Silicon incorporated on the carbon sublattice (Si$_\text{C}$) (next to 1 Nb and 5 Ti) in Ti$_3$Nb$_2$C$_4$ [C2/m, #12] (1 out of 12) was studied in WC, where its density of states within about 0.4 eV of the Fermi energy equals 0.380 states/eV per atom.
Within r²SCAN, antimony incorporated on the tin sublattice (Sb$_\text{Sn}$) in hexagonal Ni$_3$Sn (1 out of 6) is found to have a density of states within about 0.4 eV of the Fermi energy of 0.780 states/eV per atom.
Silicon incorporated on the germanium sublattice (Si$_\text{Ge}$) in ScNi$_9$Ge$_2$ [P4/mmm, #123] (1 out of 8) was studied in optPBE-vdW, where its density of states within about 0.4 eV of the Fermi energy equals 0.775 states/eV per atom.
Within r²SCAN, V$_6$CuAg$_3$ [Amm2, #38] is found to have a density of states within about 0.4 eV of the Fermi energy of 0.796 states/eV per atom and an alloy formation enthalpy from the I4/mmm parent compounds V$_3$Cu$_2$ and V$_3$Ag$_2$ of 30.68 meV/atom.